Calculated properties

| crystal | symmetry | method | lattice constant a [Å] | lattice constant c [Å] | density [g/cm³] | mean distance to the nearest neighbour [Å] |
|---|---|---|---|---|---|---|
| hexagonal NbMo2ReS8 | P-6m2 | PBE+D3(BJ) | 3.201 | 23.71 | 5.742 | 2.412 |